DFT results

[rev-vdW-DF2] α-cristobalite SiO2(101) surface with 4.9 single silanol groups per nm², band of the Si-O stretch of O bonded to Mo and Si (one mode per cell) at the reacting site after the step O-MoOCl3* + H2O → O-MoOCl2(OH)* + HCl (earlier: MoOCl4 binds at O-H and loses Cl as HCl), slab model with a cell area of 1.6 nm² (remark: not checked against measurements; the product may have lower forms): infrared intensity (per cell, field normal to the surface) = 100 km/mol
[rev-vdW-DF2] (-111)-oriented monoclinic HfO2 with a bare surface, band of the Hf-O stretch of O bonded to three Hf and Mo (mixed with the Mo-O stretch of O bonded to three Hf and Mo; one mode per cell) at the reacting site after the step MoCl5 → MoCl4* + Cl*, slab model with a cell area of 1.3 nm² (remark: not checked against measurements; the product may have lower forms; less sure, as it couples to atoms that were held): infrared intensity (per cell, field normal to the surface) = 39 km/mol
[r²SCAN+rVV10] a-InGaZnO4 with 6.9 surface OH sites per nm², band of the Si-H stretch of SiH3 bonded to O (the 3rd highest in wavenumber of 3 such; one mode per cell) at the reacting site before the step O-SiH3* + H2O → O-SiH2(OH)* + H2 (earlier: SiH3(NiPr2) binds at O-H and loses NiPr2 as HNiPr2), slab model with a cell area of 1.2 nm² (remark: not checked against measurements; one small patch, and a learned potential made the glass): infrared intensity (per cell, field normal to the surface) = 2.2 km/mol
[r²SCAN+rVV10] clean (110) surface of molybdenum, band of the symmetric Mo-Cl stretch of Cl bonded to two Mo (one mode per cell) at the reacting site after the step MoCl5 → MoCl4* + Cl*, slab model with a cell area of 1.1 nm² (remark: not checked against measurements; the product may have lower forms): infrared intensity (per cell, field normal to the surface) = 0.0 km/mol
[rev-vdW-DF2] otherwise hydrogen-terminated Si(110) surface, band of the scissor of BH2 bonded to two Ge (one mode per cell) at the reacting site after the step B2H6(g) → BH3* + BH3(g) (at two bonded surface atoms (bare Ge and bare Ge)), slab model with a cell area of 1.3 nm² (remark: not checked against measurements; the product may have lower forms): infrared intensity (per cell, field normal to the surface) = 31 km/mol
[rev-vdW-DF2] β-Si3N4(0001) with 6.0 NH2 and 6.0 NH per nm², band of the antisymmetric C-H stretch of CH2 bonded to two C (one mode per cell) at the reacting site after the step Ru(chd)(CO)3 → Ru(chd)(CO)2* + CO (chd = 1,3-cyclohexadiene), 1.5 nm² cell (remark: not checked against measurements; the product may have lower forms): infrared intensity (per cell, field normal to the surface) = 11 km/mol
[rev-vdW-DF2] clean (111) surface of iridium, band of the antisymmetric N-C stretch of CH3 bonded to N (mixed with the rock of CH3 bonded to N; the higher in wavenumber of 2 such; 3 modes per cell) at the reacting site after the step Hf(NMe2)4 → Hf(NMe2)3* + NMe2*, slab model with a cell area of 1.0 nm² (remark: not checked against measurements; the product may have lower forms): infrared intensity (per cell, field normal to the surface) = 5.8 km/mol
[DFT-PBEsol] a-Al2O3 with 7.2 surface OH sites per nm², band of the bend of OH bonded to two Al (the 3rd highest in wavenumber of 3 such; one mode per cell) at the reacting site before the step O-H* + HfCl4 → O-HfCl3* + HCl, slab model with a cell area of 1.1 nm² (remark: not checked against measurements; one small patch, and a learned potential made the glass; other bonds also changed, which the equation doesn't show; less sure, as it couples to atoms that were held): infrared intensity (per cell, field normal to the surface) = 6.9 km/mol
[r²SCAN+rVV10] clean (111) surface of rhodium, band of the symmetric C-H stretch of CH3 bonded to Al and Rh (one mode per cell) at the reacting site after the step AlMe3 → AlMe2* + Me*, slab model with a cell area of 1.0 nm² (remark: not checked against measurements; the product may have lower forms): infrared intensity (per cell, field normal to the surface) = 4.3 km/mol
[DFT-PBEsol] germanium (100)-(2×1) surface with one OH group and one hydrogen atom per dimer and the groups lined up on one side of the row, band of the Ge-O stretch of OH bonded to Ge (3 modes per cell) at the reacting site before the step O-H* + MoO2Cl2 → O-MoO2Cl* + HCl, slab model with a cell area of 1.3 nm² (remark: not checked against measurements; rough, from few k-points): infrared intensity (per cell, summed over both in-plane directions) = 100 km/mol
[r²SCAN+rVV10] clean (0001) surface of ruthenium, band of the symmetric Ru-Si stretch of SiH bonded to three Ru (mixed with the wag of H bonded to Ru and Si; one mode per cell) at the reacting site before the step Cl* + SiH3* → SiH3Cl (earlier: SiH3Cl dissociates at its bond to Cl), slab model with a cell area of 1.0 nm² (remark: not checked against measurements): infrared intensity (per cell, field normal to the surface) = 1.8 km/mol